First-principles data

r²SCAN predicts that Sc6SiTe3Se2 (space group C2/m) has a g(EF) of 0.52 per eV per atom.